crystal	space group	theory	enthalpy of formation [eV/atom]
Sc4SnS2	Cmcm	r2SCAN	-1.48
Na3Au2Sn	Fmm2	r2SCAN	-0.34
GdB	R-3m	r2SCAN	-0.39
Cu2GeTe2Se	Imm2	r2SCAN	-0.15
MnCo7	Im-3m	r2SCAN	-0.07
ZnIn2SnO6	R3	r2SCAN	-1.77
rhombohedral Bi	R-3m	r2SCAN	0.00
Fe4Co	I4/m	r2SCAN	-0.10
Tb3CuSnS7	P6_3	r2SCAN	-1.68
Ba2SrY2Cu2PtO10	C2/m	r2SCAN+U+rVV10	-2.52
RuC4O4F6	P-1	r2SCAN+rVV10	-1.44
LaNbSi	P4/nmm	r2SCAN	-0.61
Ti6InBi	Amm2	PBEsol	-0.17
PbTi(BO3)2	R-3	r2SCAN+rVV10	-2.62
Pt2SnSb3	Pm	r2SCAN	-0.52
RbInTe2	I4/mcm	r2SCAN	-0.91